Simulation summary

ZrTiTe4 [P2/m], Al substitutional on Ti, 1/4 substitution by PBE+D3(BJ) -> density of states within about 0.4 eV of the Fermi level 0.413 states/eV per atom
GdCl3 [P63/m], (0001) surface, 8.1 Å film by DFT (r2SCAN) -> theoretical band gap 4.0 eV
YNbSe4 [P2/m], 2D form, N = 2 layers by DFT (r2SCAN) (remark: doubtful) -> density of states within about 0.2 eV of the Fermi level 0.144 states/eV per atom
rutile TiO2 [P42/mnm], (001) surface, 5.9 Å film by DFT-PBE -> electron affinity 4.2 eV; vs experiment: TiO2 (rutile, P42/mnm): electron affinity 4 eV (single crystal, derived from Au barrier height, assuming effective mass 9 m0, Au Schottky barrier)
Ta4As3P [C2], Ge substituting for P, 16.7% Ge by DFT (r2SCAN) -> lattice constant a 4.839 Å, lattice constant b 11.62 Å, lattice constant c 4.840 Å, mean distance from the doped site to its 6 nearest neighbours 2.630 Å, change in volume per atom 0.449 %
NbW3S8 [P-6m2], Sb substitutional on S (site 3 of 4), 1/24 substitution by GFN1-xTB (tight binding) -> density of states within about 0.4 eV of the Fermi level 0.369 states/eV per atom
SnGeSe2 [Pmc2_1], 2D form, 1-layer slab by DFT-PBE (remark: doubtful) -> ionization energy 4.8 eV
Sn2Pb3Si3 [P3m1] by DFT (r2SCAN) -> volume 31 Å³/atom
1T-SnSe2, 2D form, N = 5 layers by HSE06@PBE -> theoretical band gap 1.1 eV; vs experiment: bulk SnSe2 (P-3m1): band gap 1.0 eV
Nb2Cr2CN [P4mm] by DFT-PBEsol -> bulk modulus 299 GPa
HfZrO4 [P-4m2], neutral O vacancy (next to 2 Zr), under -1% of biaxial strain in the (001) plane, 24-atom cell, from the pure elements by DFT-PBEsol -> formation energy 6.0 eV
Si3CGe2 [Imm2] by PET-MAD-S 1.6 (machine-learned potential) -> volume 17 Å³/atom
GeS2 [P42/nmc], sheet, 1 layer by PBE+D3(BJ) -> mean distance to the nearest neighbour 2.247 Å, height between the outermost atoms 2.853 Å, lattice constant a 3.472 Å
Sc2O3 [C2/m] by hybrid DFT (HSE06) -> theoretical band gap 5.5 eV; vs experiment: Sc2O3 (Ia-3): band gap 5.9 eV (single crystal)
InGaZnO4(11-20) surface [R3m], thickness t = 8.4 Å by DFT-PBE -> ionization energy 6.1 eV
PbCdSSe [R3m], neutral Se vacancy, 28-atom supercell, elemental reference states by SevenNet-0 (machine-learned potential) -> formation energy 1.2 eV
AgCuO [Cmme], neutral Cu-on-Ag antisite, 24-atom cell by DFT-PBE -> mean outward shift of the defect site's first shell of neighbours -0.279 Å, largest shift of a host atom 0.282 Å
TiSnS3Se [P3m1] by PBE+D3(BJ) -> lattice constant a 3.555 Å, lattice constant c 11.56 Å
BaSnS2 [P2_1/c] by HSE06@PBE -> theoretical band gap 2.3 eV; vs experiment: band gap 2.4 eV (monoclinic)
LaIrSi3 [I4mm] by r2SCAN+D3(BJ) -> density of states within about 0.4 eV of the Fermi level 0.294 states/eV per atom
Ga5AlAs6 [Pm], neutral As vacancy (site 4 of 6), 24-atom supercell, elemental reference states by PBEsol+D3(BJ) (remark: doubtful: it includes the strain energy of another functional's geometry) -> formation energy 3.2 eV
HfZrSi2O8 [I-4m2], neutral Si vacancy (site 1 of 2), 36-atom supercell, elemental reference states by MACE-MPA-0 (machine-learned potential) -> formation energy 14.4 eV
InAlS3 [R3c], neutral native Al interstitial, supercell of 30 atoms by DFT (r2SCAN) -> largest shift of a host atom 1.749 Å
Cd2Mn3Te5 [Cm], Sb substituting for Te (site 4 of 5), 1 in 15 by DFT-PBE (remark: not the ground state; doubtful: it includes the strain energy of another functional's geometry) -> substitution energy 1.4 eV
Ag9GaSn2 [P-3m1] by DFT (LDA) (remark: doubtful: it includes the strain energy of another functional's geometry) -> formation energy 0.0 eV/atom
GaS [R-3m], Zn substitutional on Ga, 1/14 substitution by vdW-DF-C09 (remark: doubtful: it includes the strain energy of another functional's geometry) -> substitution energy 0.9 eV
NbMo5(100) surface [P2/m], thickness t = 5.5 Å by DFT-PBE -> theoretical band gap 0.0 eV
TaNbMo2As8 [P1] by LAK (remark: doubtful: it includes the strain energy of another functional's geometry) -> formation energy -0.3 eV/atom
SiC7 [P-42m], with +0.8% equibiaxial strain applied parallel to (001) by RPBE+D3 -> theoretical widest gap near the Fermi level 2.445 eV, theoretical gap between filled and empty levels 2.445 eV
CdZnTe2 [P3m1], (11-20) surface, 11.0 Å film by DFT-PBEsol -> theoretical band gap 1.6 eV
TiNiSi2 [Pmmn] by PET-OMat-S (machine-learned potential) -> shear modulus (Hill average) 61.22 GPa, Young's modulus (Hill average) 160.2 GPa, Poisson's ratio (Hill average) 0.308, longitudinal speed of sound in a polycrystal 6.669 km/s, transverse speed of sound in a polycrystal 3.513 km/s, elastic Debye temperature 489.7 K
PtNiSi(11-20) surface [P3m1], thickness t = 3.9 Å by RPBE -> density of states within about 0.2 eV of the Fermi level 0.601 states/eV per atom